crystal & space group & functional & remark & elastic constant C11 [GPa] & elastic constant C12 [GPa] & elastic constant C44 [GPa] \\
\hline
ReO3-type ScF$_{3}$ & - & PBEsol & doubtful: two programs disagree under PBEsol & 255.1 & 18.71 & 18.03 \\
Cr3Pd & Pm-3n & SevenNet-l3i5 (machine-learned potential) & - & 329.2 & 218.2 & -7.01 \\